Simulation summary

At the DFT-r2SCAN level, cubic inverse perovskite Ba$_{3}$SnN shows an rms electron velocity at the Fermi level of 2.83 10⁵ m/s.

According to DFT-r2SCAN, Ti$_{5}$Ru$_{6}$Sb$_{3}$ (R3m) has an rms electron velocity at the Fermi level of 0.94 10⁵ m/s.

At the DFT-r2SCAN level, LiIr2Ga (Fm-3m) shows an rms electron velocity at the Fermi level of 6.75 10⁵ m/s.

According to DFT-r2SCAN, Y$_{5}$RuGa (C2) has an rms electron velocity at the Fermi level of 1.16 10⁵ m/s.

According to DFT-r2SCAN, Li$_{5}$Pb$_{2}$ (R$\bar{3}$m) has an rms electron velocity at the Fermi level of 8.84 10⁵ m/s and an intermediate-to-minimum plasma frequency ratio of 1.0.

According to DFT-r2SCAN, CsGa$_{7}$ (R$\bar{3}$m) has an rms electron velocity at the Fermi level of 5.30 10⁵ m/s and an intermediate-to-minimum plasma frequency ratio of 3.2.

According to DFT-r2SCAN, nickel monophosphide (Pbca) has an rms electron velocity at the Fermi level of 3.33 10⁵ m/s.

At the DFT-r2SCAN level, SrPdBi (Pnma) shows an rms electron velocity at the Fermi level of 4.27 10⁵ m/s and an intermediate-to-minimum plasma frequency ratio of 1.2.

At the DFT-r2SCAN level, KLaMo$_{2}$O$_{6}$ (Fm$\bar{3}$m) shows an rms electron velocity at the Fermi level of 4.50 10⁵ m/s.

At the DFT-r2SCAN level, antiperovskite Mn3PdN (Pm-3m) shows an rms electron velocity at the Fermi level of 3.38 10⁵ m/s and a squared plasma energy (ħω_p)² of the majority spin channel less that of the minority channel of 0.0 eV².

At the DFT-r2SCAN level, LiNi$_{3}$N (Pm$\bar{3}$m) shows an rms electron velocity at the Fermi level of 2.64 10⁵ m/s and a squared plasma energy (ħω_p)² of the majority spin channel less that of the minority channel of -1.1 eV².

According to DFT-r2SCAN, Ca$_{5}$Ge$_{3}$ (I4/mcm) has an rms electron velocity at the Fermi level of 1.89 10⁵ m/s.

At the DFT-r2SCAN level, ScFeGa$_{4}$Si (P4/mmm) shows an rms electron velocity at the Fermi level of 5.18 10⁵ m/s.

According to DFT-r2SCAN, Zr$_{3}$Te (I$\bar{4}$) has an rms electron velocity at the Fermi level of 1.55 10⁵ m/s.

According to DFT-r2SCAN, Ba$_{2}$Pd (Pnma) has an rms electron velocity at the Fermi level of 2.85 10⁵ m/s and a plasma frequency anisotropy ω$_{p}$,max/ω$_{p}$,min of 1.71.

At the DFT-r2SCAN level, Nb$_{3}$As (I$\bar{4}$) shows an rms electron velocity at the Fermi level of 1.79 10⁵ m/s.